Calculated properties

Li2O in Fm-3m, (111) surface plane, 7.9 Å slab by MS2 (remark: doubtful: it includes the strain energy of another functional's geometry) -> surface energy 0.60 J/m2
GeSi4C in P3m1, (11-20) surface, 7.3 Å film by PBEsol -> theoretical band gap 0.00 eV